{"compound": "Cs3ReO4", "space_group": "I-42m", "method": "DFT-PBEsol", "incompressibility [GPa]": 29}
{"compound": "RuIr8", "space_group": "I4/mmm", "method": "DFT-PBEsol", "incompressibility [GPa]": 385}
{"compound": "Ti6ZnTe2", "space_group": "P-62m", "method": "PET-MAD-S 1.6 (machine-learned potential)", "incompressibility [GPa]": 118}
{"compound": "Se3S5", "space_group": "P1", "method": "rev-vdW-DF2", "incompressibility [GPa]": 15}
{"compound": "Ba3Zn2Ge4", "space_group": "C2/m", "method": "PET-OMat-S (machine-learned potential)", "incompressibility [GPa]": 40}
{"compound": "cubic SrTiO3", "space_group": "Pm-3m", "method": "hybrid DFT (HSE06)", "incompressibility [GPa]": 193, "experiment": "bulk modulus = 179 GPa"}
{"compound": "La3PdGe3", "space_group": "Imm2", "method": "PET-OMat-S (machine-learned potential)", "incompressibility [GPa]": 63}
{"compound": "Zr3Rh2PdAlIn2", "space_group": "Amm2", "method": "DFT-PBEsol", "incompressibility [GPa]": 143}